DFT results

Al at the Σ3 (112)[1-10] symmetric tilt grain boundary in fcc Cu, substituting for Cu on the boundary plane, one solute atom per 0.63 nm² | r²SCAN (remark: this method missed its lab check) | E_seg relative to a substitutional site in bulk Cu (negative if bound) 0.03 eV